Calculated properties

[LDA] Li3N (lithium nitride) in P6/mmm, under biaxial strain of -2% in the (0001) plane: E_strain = 4.922 meV atom⁻¹, half-trace of the in-plane stress tensor (compression negative) = -3.879 GPa